Computed values

Formula & Space group & Functional & Remark & Energy of mixing from Cs2SnI6 and Rb2SnI6 in the Fm-3m structure [meV/atom] \\
\hline
CsRbSnI$_6$ & F$\bar{4}$3m, #216 & DFT-LDA & doubtful: the cell and its end members may not have kept one structure & 0.293 \\